Computed values

compound & space group & method & remark & formation energy from the elements [eV per atom] \\
\hline
Ta2CrFe & Pm-3m & MACE-MPA-0 (machine-learned potential) & - & -0.1 \\
MgGeSe3 & Pnma & DFT-r2SCAN & - & -0.5 \\
PdSiS & Pca21 & MS-B86bl & - & -0.4 \\
TaNi7 & I4/mmm & AM05 & doubtful: it includes the strain energy of another functional's geometry & -0.2 \\
MgPbS2 & Pmc21 & DFT (LDA) & doubtful: it includes the strain energy of another functional's geometry & -0.9 \\
CrMoB4 & P6/mmm & DFT-HSE06 & doubtful & -0.3 \\
PbGe6S2Se5 & C2/m & DFT-r2SCAN & doubtful: it includes the strain energy of another functional's geometry & -0.2 \\
MnCo3 & P63/mmc & AM05 & doubtful: it includes the strain energy of another functional's geometry & 0.0 \\
Cu2ZnSiS3Te & P1 & DFT-PBEsol & - & -0.4 \\
TiSnS2Se2 & P-3m1 & rev-vdW-DF2 & - & -0.8 \\
RbPbTe2 & I4/mcm & PET-OMat-S (machine-learned potential) & - & -0.6 \\
Mo3NbAl2N2 & P3m1 & DFT (LDA) & doubtful: it includes the strain energy of another functional's geometry & -0.5 \\
C2N2Te4 & P21/c & N12 & doubtful: it includes the strain energy of another functional's geometry & 0.5 \\
La2Pd2In & P4/mbm & MACE-MPA-0 (machine-learned potential) & - & -0.9 \\
RaSnH6 & R-3 & PET-MAD-S 1.6+D3(BJ) (machine-learned potential) & - & 0.0 \\
SrSn2Te3 & Immm & PET-OMat-S (machine-learned potential) & - & -0.8 \\